We ran r2SCAN meta-GGA on Li₅PTe (space group P4/mmm) and found that its c13 is 21.74 GPa, its c33 is 62.07 GPa, its c44 is 43.81 GPa, its Poisson's ratio ν_H in the Hill approximation is 0.166, its v_L (polycrystal) is 5.300 km/s and its transverse acoustic velocity v_T in polycrystalline form is 3.355 km/s. When NbOF₂ (space group P4/mmm) is calculated with r2SCAN meta-GGA, the c13 is 29.62 GPa, the c33 is 552.5 GPa, the c44 is 28.41 GPa, the Poisson's ratio ν_H in the Hill approximation is 0.329, the v_L (polycrystal) is 7.562 km/s and the transverse acoustic velocity v_T in polycrystalline form is 3.816 km/s.